{"compound": "LGSe", "space_group": "Ama2", "method": "DFT-PBE", "formation energy [eV/atom]": -0.87}
{"compound": "ordered GaP0.6As0.4", "space_group": "R3m", "method": "DFT (LDA)", "formation energy [eV/atom]": -0.37}
{"compound": "GeSSe", "system": "two-dimensional crystal", "method": "RPBE", "formation energy [eV/atom]": -0.08}
{"compound": "ordered Hg0.8Zn0.2S0.4Se0.6", "space_group": "Imm2", "method": "DFT-PBEsol", "formation energy [eV/atom]": -0.29}
{"compound": "Ca2TiRuO6", "space_group": "P4/mmm", "method": "DFT-PBEsol", "remark": "doubtful: it includes the strain energy of another functional's geometry", "formation energy [eV/atom]": -2.54}
{"compound": "V2AgBaF11", "space_group": "I4/m", "method": "PBE+U", "formation energy [eV/atom]": -2.93}
{"compound": "SnSi2Ge3", "space_group": "I-4m2", "method": "DFT (LDA)", "formation energy [eV/atom]": 0.07}
{"compound": "ordered Hf0.25Ti0.75Si2", "space_group": "Amm2", "method": "optB86b-vdW", "remark": "doubtful: it includes the strain energy of another functional's geometry", "formation energy [eV/atom]": -0.57}
{"compound": "Ni6BSi2", "space_group": "P-62m", "method": "DFT-PBE", "formation energy [eV/atom]": -0.48}
{"compound": "NbInSr2N4", "space_group": "C2/m", "method": "DFT-PBEsol", "remark": "doubtful: it includes the strain energy of another functional's geometry", "formation energy [eV/atom]": -0.69}
{"compound": "Pb2F3Cl", "space_group": "R3m", "method": "DFT (r2SCAN)", "remark": "doubtful: it includes the strain energy of another functional's geometry", "formation energy [eV/atom]": -2.24}
{"compound": "B5AlN6", "space_group": "R3", "method": "PET-OMAD-S (machine-learned potential)", "formation energy [eV/atom]": -1.22}
{"compound": "In4Au", "space_group": "Ccce", "method": "TPSS", "remark": "doubtful: it includes the strain energy of another functional's geometry", "formation energy [eV/atom]": -0.08}
{"compound": "In2AsN", "space_group": "Cm", "method": "PET-OMAD-S (machine-learned potential)", "formation energy [eV/atom]": -0.01}
{"compound": "ordered ZrSe1.2Te0.8", "space_group": "P3m1", "method": "rev-vdW-DF2", "formation energy [eV/atom]": -1.17}
{"compound": "ordered AlP0.5Sb0.5", "space_group": "R3m", "method": "PET-MAD-S 1.6 (machine-learned potential)", "formation energy [eV/atom]": -0.40}